DFT results

[rev-vdW-DF2] dissociation of Ru(CH₃NC(CH₃)NCH₂)* into Ru* and CH₃NC(CH₃)NCH₂* on Al-terminated RuAl(100): Ru–C distance in the transition state, breaking bond = 3.07 Å, TS imaginary mode frequency with a frozen slab (absolute value) = 212 cm-1, q_ads(TS), net Bader charge = -2.92 e, ΔZPE‡ (forward) = -0.04 eV
[rev-vdW-DF2] reaction Ru(tmm)(CO)2* → Ru(CO)2* + tmm* on Ru/Si-terminated CsCl-type RuSi(110), tmm: trimethylenemethane (remark: close to its periodic image, so may depend on the cell's size): Ru–C distance in the transition state, breaking bond = 2.85 Å, TS imaginary mode frequency with a frozen slab (absolute value) = 54 cm-1, q_ads(TS), net Bader charge = -1.09 e, ΔZPE‡ (forward) = -0.02 eV
[rev-vdW-DF2] reaction RuO(MeCp)* → RuO* + (MeCp)* on Ru(0001) (remark: DFT didn't follow the whole path): Ru–C distance in the transition state, breaking bond = 2.85 Å, TS imaginary mode frequency with a frozen slab (absolute value) = 78 cm-1, q_ads(TS), net Bader charge = -1.07 e, ΔZPE‡ (forward) = -0.12 eV